O22Si4Sr4Ti5 in #12, (001) surface, terminated by 2 O, with Sr2Si beneath, from the bulk band edges | HSE06 hybrid DFT | ionization potential (IP): 7.01 eV